## AlBiTaNbO8 (P2)
GGA-PBEsol results
ΔHf: -2.5 eV per atom

## orthorhombic GaLaO3 (No. 62)
GGA-PBEsol results
ΔHf: -2.8 eV per atom

## Pb2SnPd9 (No. 164)
r²SCAN results
ΔHf: -0.4 eV per atom

## TiLaSb2 (No. 129)
OFR2 results
remark: doubtful: it includes the strain energy of another functional's geometry
ΔHf: -0.9 eV per atom